B2 RhAl (space group Pm-3m), -2% biaxial strain in the (111) plane; DFT (LDA); volume: 13 Å³/atom
inverse Heusler Mn2RuSn (space group F-43m); hybrid DFT (HSE06); near-Fermi-level density of states (DOS, window half-width ≈ 0.2 eV): 0.285 states/eV per atom; spin polarization ratio near the Fermi energy: 49.30 %; maximum local spin moment: 4.228 Bohr magnetons
Sr5MgO6 (space group C2/m), +3% biaxial strain parallel to (100); DFT-PBEsol; minimum optical phonon frequency ω_min at the Γ point (imaginary modes negative): -120.8 cm-1; average high-frequency dielectric constant: 3.892; orientationally averaged refractive index in the long-wavelength limit: 1.973
TeBr3 (space group Cm), at 0.5 GPa; r2SCAN+D3(BJ); volume: 33 Å³/atom
In6BiSbTe4 (space group C2/m); DFT-PBEsol; average nearest-neighbor distance around Sb (CN = 6): 2.998 angstrom; average nearest-neighbor distance around Bi (CN = 6): 3.065 angstrom
ScNi6P4 (space group P-6m2); rVV10; volume: 12 Å³/atom
WGe (space group P2_13), under uniaxial strain of -3% in the [111] direction; SevenNet-l3i5 (machine-learned potential); minimum optical phonon frequency ω_min at the Γ point (imaginary modes negative): 52.38 cm-1
Cs2TlCl3 (space group Immm), -0.75% biaxial strain parallel to (001); hybrid DFT (HSE06); theoretical lowest direct band-gap energy E_dir: 5.114 eV; strain-induced change in total energy: 0.341 meV per atom; average in-plane stress (tensile positive): -0.182 GPa
Ba2InAlO5 (space group Imma); DFT-PBEsol; electron effective mass: 0.29 m₀
ZnIn2SnO6 (space group R-3); PET-OMat-S+D3(BJ) (machine-learned potential); elastic stiffness constant C44: 49.71 GPa; ν_H: 0.311; v_L (polycrystal): 5.599 km s⁻¹; transverse elastic wave velocity in the polycrystal: 2.934 km s⁻¹; θ_D from the mean sound velocity: 419.6 K
Lu2NbVO8 (space group I-4); DFT-PBEsol; enthalpy of formation: -3.1 eV/atom
MgBe3O4 (space group Cm); revPBE0; theoretical band gap: 8.3 eV
HfZrTa2N4 (space group Pmm2); MACE-MPA-0 (machine-learned potential); enthalpy of formation: -1.4 eV/atom
MgZn3Se2Te2 (space group P3m1); vdW-DF-cx; bulk modulus: 47 GPa
Ti2Pt2GeSi (space group R3m), under uniaxial strain of -2.25% in the [0001] direction; DFT (r2SCAN); strain-induced change in total energy: 6.788 meV per atom; stress along the uniaxial loading direction (positive for tension): -5.584 GPa
CsZnInBr2Cl4 (space group C2); DFT (r2SCAN); ε(0): 7
InSiTe3 (space group R-3); r2SCAN+D3(BJ); volume: 31 Å³/atom
RhIr4Al5 (space group P4/mmm); DFT-PBEsol; enthalpy of formation: -1.0 eV/atom
HfTiB4 (space group P6/mmm), (1,1) superlattice; PBEsol+DMFT; largest lasting magnetic moment of any d shell in the paramagnetic regime: 0.000 Bohr magnetons; max. d-shell μ_inst: 1.550 Bohr magnetons; m*/m_band: 1.058
Ag5Pb (space group R32); DFT-PBEsol (remark: without LO-TO splitting); top zone-centre optical mode: 153 cm-1
CsPbI3 (space group R-3c); PBEsol+D3(BJ); theoretical band gap: 1.4 eV
fct CoPt, under uniaxial strain of -2.4% in the [110] direction; MACE-MPA-0 (machine-learned potential); minimum optical phonon frequency ω_min at the Γ point (imaginary modes negative): 136.6 cm-1
CaLaIr (space group I4mm), on the lattice of CaLaNi; DFT-PBEsol; phonon contribution to the basal-plane electrical resistivity at 300 K: 23.42 uOhm cm; c-axis resistivity due to electron-phonon scattering at 300 K: 121.2 uOhm cm; total EPC strength λ: 0.253; 300 K electron mean free path: 11.56 nm
Rb2InLaI6 (space group R3), at 1 GPa; DFT-PBEsol; theoretical band gap: 2.3 eV
Bi3Sb2Se (space group P-3m1), on the lattice of Bi3Sb2Te; HSEsol; theoretical band gap: 0.0 eV
H5NCl2 (space group Imm2); PET-OMat-S+D3(BJ) (machine-learned potential); isotropic shear modulus μ (Hill approximation): 4.45 GPa; E_VRH: 12.19 GPa; ν_H: 0.368
Si3GeC4 (space group P-43m); DFT (r2SCAN); highest Γ-point phonon frequency of the simulation cell: 819.3 cm-1; mixing energy relative to SiC and GeC in the F-43m structure: 5.812 meV per atom
In2Ti2O7 (space group C2/m); CAM-B3LYP+SOC; minimum optical phonon frequency ω_min at the Γ point (imaginary modes negative): 118.2 cm-1
CdInAsS (space group R3m); MACE-MPA-0 (machine-learned potential); minimum optical phonon frequency ω_min at the Γ point (imaginary modes negative): 44.95 cm-1
Y2Zn2AsSbO2 (space group P4mm); DFT (r2SCAN); volume: 18 Å³/atom
B2 MgAg (space group Pm-3m); SCAN; theoretical band gap: 0.0 eV [experiment: band gap = 0 eV (metallic, no gap)]
CaPtGaAl2 (space group I4mm); SCAN+rVV10; enthalpy of formation: -0.9 eV/atom